compound, space group, system, functional, result
Ga6Cu3La2, #189, -, PET-OMat-S (machine-learned potential), lowest optical phonon at the zone centre (negative if imaginary) 65.90 cm⁻¹
Ruddlesden-Popper TiSr2O4, -, "Co replacing Ti (Co_{Ti}), 1 in every 5 substituted", r2SCANh, net spin moment of the cell 1 μB
SrLaCo, Cmcm, "(100) surface, 7.8 Å film", HSE, density of states within about 0.2 eV of the Fermi level 0.717 states/eV per atom; spin polarisation near the Fermi level -11.13 %; largest spin moment on one atom 1.985 μB
TaWN2, Cmc21, "(110) surface, 4.1 Å film", GGA-PBEsol, theoretical band gap 0.00 eV